Calculated properties

Formula & Symmetry & Case & Functional & Remark & Result \\
\hline
4H-SiC & P63mc & Cu on Si's site, 4H polytype, charge -2, spin 1/2, on the hexagonal site of Si, about Cs symmetry, nucleus: Si with 4 C at 1.82 to 1.90 Å, 3.08 Å from the atom with the most spin, mean of 4 alike & PBEsol on HSE06 geometries & the isotropic part lacks core polarization & isotropic ²⁹Si hyperfine coupling a 9.12 MHz; axial ²⁹Si hyperfine coupling b (A∥ = a + 2b) -0.26 MHz \\
gaseous Sb(NMe2)3 & - & name: tris(dimethylamido)antimony & B2GP-PLYP-D3(BJ)//ωB97X-D3(BJ) & not checked against measurements & vertical ionization energy 7.40 eV; adiabatic ionization energy 7.08 eV \\